Computed values

Task: estimate the HSE06 result for CsSnF₂Br (Cm, No. 8) (+0.75% uniaxial strain along [010]).
Answer: calculated VBM–CBM gap 3.80 eV

Task: estimate the r2SCAN result for TaSi (Pnma) (-0.5% uniaxial strain along [001]).
Answer: calculated VBM–CBM gap 0.00 eV

Task: estimate the PBEsol+DMFT result for V₆N₂O (P3̄1m, No. 162).
Answer: calculated VBM–CBM gap 0.00 eV

Task: estimate the SG4 result for YMg₂SbO₆ (R3, No. 146) (on the lattice of YCd2SbO6).
Answer: calculated VBM–CBM gap 2.70 eV

Task: estimate the LDA result for CsAsF₄ (C2, No. 5).
Answer: calculated VBM–CBM gap 4.60 eV

Q: What does r²SCAN+rVV10 give for Cd2MnS3 (P63mc) (+3% biaxial strain in the (11-20) plane, other dimensions held) (remark: not the ground state)?
A: The calculated VBM–CBM gap is 0.91 eV.

Task: estimate the HSE06 result for KCuCl₂ (R3̄m, No. 166) (-1% biaxial strain in the (0001) plane).
Answer: calculated VBM–CBM gap 4.76 eV

Q: What does HISS give for Ra₂SO (Imm2, No. 44)?
A: The calculated VBM–CBM gap is 3.27 eV.